{"formula": "cubic CuNbF6", "sg": "Fm-3m", "xc": "HSE06", "formation energy [eV atom⁻¹]": -2.78}
{"formula": "triclinic Ga3As3Te4Se2", "sg": "P-1", "xc": "r²SCAN", "formation energy [eV atom⁻¹]": -0.05}
{"formula": "hexagonal Zr3AuAl3Si2", "sg": "P-62m", "xc": "PET-OMat-S (machine-learned potential)", "formation energy [eV atom⁻¹]": -0.63}
{"formula": "tetragonal Zr2AuAl2", "sg": "P4/mbm", "xc": "N12", "formation energy [eV atom⁻¹]": -0.57}
{"formula": "cubic ZrAuGa", "sg": "F-43m", "xc": "PBEsol", "formation energy [eV atom⁻¹]": -0.59}
{"formula": "Pb2CaSnTe4", "sg": "P2/m", "xc": "PBEsol", "formation energy [eV atom⁻¹]": -0.66}
{"formula": "La2PtS", "sg": "R-3m", "xc": "PET-OMat-S (machine-learned potential)", "formation energy [eV atom⁻¹]": -1.58}
{"formula": "CaScNi2As2", "sg": "P-3m1", "xc": "HSE06", "remark": "doubtful: it includes the strain energy of another functional's geometry", "formation energy [eV atom⁻¹]": -1.02}
{"formula": "KAl2NbO6", "sg": "C2/m", "xc": "r2SCAN+D3(BJ)", "remark": "doubtful: it includes the strain energy of another functional's geometry", "formation energy [eV atom⁻¹]": -2.84}
{"formula": "Ba2AgSb", "sg": "R3m", "xc": "r²SCAN", "formation energy [eV atom⁻¹]": -0.73}
{"formula": "rhombohedral scandium(III) selenide", "sg": "R-3c", "xc": "PBEsol", "formation energy [eV atom⁻¹]": -1.67}
{"formula": "AuPdAgIn", "sg": "Pmmm", "xc": "PBEsol", "formation energy [eV atom⁻¹]": -0.28}
{"formula": "monoclinic PbCd2ZnSe4", "sg": "Pm", "xc": "BEEF-vdW", "formation energy [eV atom⁻¹]": -0.54}
{"formula": "tetragonal BaCuSn2Ge", "sg": "I4mm", "xc": "PBEsol", "formation energy [eV atom⁻¹]": -0.44}
{"formula": "monoclinic CaY3Au4Li4", "sg": "Cm", "xc": "PET-MAD-S 1.6 (machine-learned potential)", "formation energy [eV atom⁻¹]": -0.55}
{"formula": "cubic VCu3", "sg": "Fm-3m", "xc": "MS-PBEl", "formation energy [eV atom⁻¹]": 0.13}
{"formula": "orthorhombic MoCu", "sg": "Pmmn", "xc": "PET-MAD-S 1.6 (machine-learned potential)", "formation energy [eV atom⁻¹]": 0.24}
{"formula": "triclinic MgZn2SSeTe", "sg": "P1", "xc": "LDA", "remark": "doubtful: it includes the strain energy of another functional's geometry", "formation energy [eV atom⁻¹]": -0.78}
{"formula": "rhombohedral SrCa3Mg6Ga2", "sg": "R3m", "xc": "HSE06", "formation energy [eV atom⁻¹]": -0.19}
{"formula": "hexagonal LiCuS", "sg": "P-6m2", "xc": "PBEsol", "formation energy [eV atom⁻¹]": -0.69}
{"formula": "tetragonal Zr2TaNbGe2", "sg": "P-4m2", "xc": "PET-MAD-S 1.6 (machine-learned potential)", "formation energy [eV atom⁻¹]": -0.72}
{"formula": "triclinic LiLa2TaS4O2", "sg": "P1", "xc": "r2SCAN+D3(BJ)-ATM", "remark": "doubtful: it includes the strain energy of another functional's geometry", "formation energy [eV atom⁻¹]": -2.47}
{"formula": "monoclinic Hg3BiClI2", "sg": "Pm", "xc": "LDA+SOC", "formation energy [eV atom⁻¹]": -0.38}
{"formula": "orthorhombic K2NaIBr2", "sg": "Immm", "xc": "HSE06", "formation energy [eV atom⁻¹]": -1.76}